{"compound": "BeMg2STe2", "space_group": "No. 44", "method": "r2SCAN", "remark": "without LO-TO splitting", "highest zone-center phonon frequency [cm⁻¹]": 461}
{"compound": "Al3BN2P2", "space_group": "No. 115", "system": "+2.4% biaxial strain in the (001) plane, other dimensions held", "method": "optB88-vdW", "remark": "without LO-TO splitting", "highest zone-center phonon frequency [cm⁻¹]": 671}